cubic perovskite cesium calcium chloride (Pm3̄m, #221) / r2SCAN / cell volume per atom: 31.6 A^3/atom
BiF₄ (P4/nbm, #125) / r2SCAN+rVV10 / ρ_calc: 6.83 g cm⁻³ / cohesive energy Ec: 3.38 eV per atom / density of states at the Fermi energy: 0.332 per eV per atom
Ba122 (I4/mmm, #139) / r2SCAN / ρ_calc: 6.15 g cm⁻³ / energy above the lowest-energy combination of other phases: -90 meV atom⁻¹ / cohesive energy Ec: 4.11 eV per atom
Li₃CoF₅ (P1̄, #2) / harmonic phonons (r2SCAN+U, with PBEsol+U's Born charges) / minimum Γ-point optical phonon frequency using r2SCAN with a Hubbard U correction (imaginary modes negative): 84 cm^-1 / r2SCAN+U wavenumber of the highest optical mode at Γ excluding the non-analytical term: 596 cm^-1 / lowest phonon frequency at cell-doubling wave vectors (r2SCAN+U, negative if imaginary): 48 cm^-1 / largest imaginary phonon frequency (r2SCAN+U, reported as negative, 0 if none): 0 cm^-1 / maximum phonon frequency ω_max calculated with r²SCAN+U: 630 cm^-1 / average phonon frequency (r2SCAN+U): 298 cm^-1
AgI₂ (C2/m, #12) / r2SCAN+rVV10 / formation energy: -0.14 eV per atom
WO₂F (P4/mmm, #123) / r2SCAN+rVV10 / formation energy: -2.35 eV per atom
barium metaniobate (Pbcn, #60), gap: G0W0 / the Bethe-Salpeter equation (on r2SCAN's bands, from G0W0's gap) / calculated first bright exciton energy (based on the G0W0 gap): 4.69 eV
Li4NH (I41/a) / HSE06 / calculated band gap: 3.01 eV